DFT results

Ba2Ag4InSn3 (C222), Cd atom occupying a Sn lattice site (5-fold site), on 1 of 9 sublattice sites by r²SCAN+SOC (remark: doubtful: it includes the strain energy of another functional's geometry) => energy of substitution 0.44 eV